PET-OMat-S (machine-learned potential) predicts that Au substituting for Zn (site 2 of 2) in MgZn3Te4 (space group Amm2) (1 in 12) has a substitution energy of 1.03 eV. DFT (r2SCAN) predicts that the (10$\bar{1}$0) face of calcium zinc germanide CaZnGe (space group No. 189) (17.9 Å thick film) has an E$_{surf}$ of 1.10 J/m2.